First-principles data

Q: What does r²SCAN, of the electrons alone, at long wavelengths give for CsLuO2 [Ima2]?
A: The refractive index is 1.781 and the birefringence is 0.022.

Q: What does a calculation of effective masses (r²SCAN on HSE06's structure, without spin-orbit coupling) give for Sr3AsN [P63/mmc]?
A: The hole mass in the lightest direction is 0.14 mₑ, the hole mass in the heaviest direction is 0.73 mₑ, the holes' distance to the next band at their edge is 0.45 eV, the electrons' least distance to the next band, among the states near their edge is 0.53 eV, the holes' least distance to the next band, among the states near their edge is 0.37 eV and the mean mass of the heavier carrier in r2SCAN is 0.30 mₑ.

Q: What does HSE06 give for MgCN2 [R3m]?
A: The calculated least direct gap is 5.20 eV.

Task: estimate the phonons alone in r²SCAN, at 300 K result for LiZn2Al [P-3m1].
Answer: mean free path of electrons at 300 K in r2SCAN 12.9 nm

Q: What does r²SCAN give for Na4Li2Te5 [Imm2]?
A: The density is 3.88 g/cm³, the energy above competing phases is 112 meV/atom and the cohesive energy is 2.57 eV/atom.

Q: What does r²SCAN+rVV10 give for LaPt2B [P6_222]?
A: The formation energy is -1.0 eV/atom.

Task: estimate the LDA result for Zr5Ir3N [P6_3/mcm].
Answer: reflectance at 58.4 nm by TDDFT 12.2 %, reflectance at 30.4 nm by TDDFT 4.0 %, depth of absorption at 58.4 nm by TDDFT 9.3 nm and depth of absorption at 30.4 nm by TDDFT 9.4 nm

Q: What does r²SCAN give for Cs2LiNbO4 [Cmc2_1]?
A: The net magnetic moment is 0.0 μB/atom.

Q: What does r²SCAN+D4 give for Li2PtH2 [I4/mmm]?
A: The density is 7.25 g/cm³, the energy above competing phases is -30 meV/atom and the states at Fermi level is 0.10 per eV per atom.

Task: estimate the G0W0 from r²SCAN result for K3NbO4 [Pmn21].
Answer: least direct gap by G0W0 from r2SCAN 6.33 eV and excess of the least direct gap over the band gap by G0W0 from r2SCAN 0.03 eV

Task: estimate the r²SCAN result for TbInTa2O8 [P2].
Answer: bulk modulus 151 GPa

Task: estimate the a fit to the RPA's screening (on r²SCAN's bands) result for K2ZnGeS4 [I-4].
Answer: inverse range of the screening 1.21 Å⁻¹